According to HSE06, monoclinic Cs2PbSnGeTe4 (Cm, monoclinic) has an energy of mixing from Cs2PbSn2Te4 and Cs2PbGe2Te4 in the C2/m structure of -3.365 meV/atom.